DFT-r2SCAN predicts that an In atom (bonded to 6 O; to 5 O without the defect; 2.56 Å from the defect) at interstitial H (charge +1; as a hydroxyl; nearest metals In at 2.6 Å, Zn at 2.6 Å, In at 2.7 Å, In at 2.7 Å and In at 3.0 Å) in amorphous In-Zn oxide (In:Zn = 2:1) (remark: such values missed their lab check, which had only other elements; a learned potential made the glass; includes a lasting rearrangement of the glass) has a nuclear quadrupole interaction constant C_Q(¹¹⁵In) of 162 MHz and an EFG asymmetry parameter η of 0.53.
DFT-r2SCAN predicts that an In atom (bonded to 5 O at 2.07 to 2.19 Å) (the lower in coupling of 2 such) in amorphous phase of In-Ga-Zn-O with 3:2:1 cation stoichiometry (quenched structure 6, no defects) (remark: such values missed their lab check, which had only other elements; a learned potential made the glass) has a nuclear quadrupole interaction constant C_Q(¹¹⁵In) of -90 MHz and an EFG asymmetry parameter η of 0.75.
HSE06 on r²SCAN geometries gives an In atom (bonded to 6 O; to 5 O without the defect; 2.91 Å from the defect) at interstitial H (charge -1; as a hydroxyl; nearest metals Ga at 2.6 Å, In at 2.7 Å, In at 2.9 Å, In at 2.9 Å and Ga at 2.9 Å) in In-Ga-O in the amorphous phase (In:Ga at. ratio 1:1) (remark: such values missed their lab check, which had only other elements; a learned potential made the glass; metals trap two of the electrons, and in HSE06 such forms are almost never as stable as charge +1) a nuclear quadrupole interaction constant C_Q(¹¹⁵In) of 323 MHz.
HSE06 on r²SCAN geometries gives an In atom (bonded to 6 O; 3.92 Å from the defect) at an O vacancy holding two H (charge 0; as two H on metals; the missing O was bonded to 3 In; nearest metals In at 1.8 Å, In at 2.2 Å, In at 2.3 Å, In at 3.1 Å and In at 3.3 Å) in In-Zn-O in the amorphous phase (In:Zn at. ratio 5:1) (remark: such values missed their lab check, which had only other elements; a learned potential made the glass; includes a lasting rearrangement of the glass) a nuclear quadrupole interaction constant C_Q(¹¹⁵In) of 86 MHz.
HSE06 on r²SCAN geometries predicts that an In atom (bonded to 5 O; to 6 O without the defect; 3.21 Å from the defect) at interstitial H (charge +1; as a hydroxyl; nearest metals Zn at 2.4 Å, Zn at 2.4 Å, Zn at 2.5 Å, In at 2.7 Å and Zn at 2.8 Å) in amorphous phase of In-Ga-Zn-O with 1:1:2 cation stoichiometry (remark: such values missed their lab check, which had only other elements; a learned potential made the glass; includes a lasting rearrangement of the glass) has a nuclear quadrupole interaction constant C_Q(¹¹⁵In) of 138 MHz.
LAK on r²SCAN geometries predicts that an In atom (bonded to 5 O; 3.36 Å from the defect) at interstitial H (charge -1; as a hydroxyl; nearest metals Ga at 2.4 Å, Ga at 2.4 Å, In at 3.0 Å, In at 3.0 Å and Zn at 3.3 Å) in amorphous In-Ga-Zn oxide (In:Ga:Zn = 3:1:1) (remark: such values missed their lab check, which had only other elements; a learned potential made the glass; metals trap two of the electrons, and in HSE06 such forms are almost never as stable as charge +1; includes a lasting rearrangement of the glass) has a nuclear quadrupole interaction constant C_Q(¹¹⁵In) of 122 MHz.
HSE06 on r²SCAN geometries gives an In atom (bonded to 6 O; 3.12 Å from the defect) at an O vacancy holding two H (charge +2; as one H on metal and a hydroxyl; the missing O was bonded to 2 In and 2 Ga; nearest metals Ga at 1.8 Å, Ga at 1.9 Å, In at 2.7 Å, In at 3.2 Å and Ga at 3.5 Å) in amorphous In-Ga oxide (In:Ga = 2:1) (remark: such values missed their lab check, which had only other elements; a learned potential made the glass; includes a lasting rearrangement of the glass) a nuclear quadrupole interaction constant C_Q(¹¹⁵In) of -338 MHz.
HSE06 on r²SCAN geometries predicts that an In atom (bonded to 6 O; 2.94 Å from the defect) at interstitial H (charge -1; as H on metal; nearest metals Zn at 1.6 Å, Zn at 1.8 Å, Zn at 2.5 Å, In at 2.9 Å and Zn at 3.3 Å) in In-Zn-O in the amorphous phase (In:Zn at. ratio 1:2) (remark: such values missed their lab check, which had only other elements; a learned potential made the glass; usually not the lowest form at this charge) has a nuclear quadrupole interaction constant C_Q(¹¹⁵In) of 237 MHz.